Computed values

Calculations on Sn at the (11-21)[1-100] symmetric tilt grain boundary in hcp Ru (substituting for Ru, 1.19 solute atoms per nm²) with r2SCAN yield a shortest Sn-Ru distance of 2.60 Å, a Bader charge of the Sn solute of 0.61 e and an expansion normal to the boundary, relative to the clean one of 0.04 Å.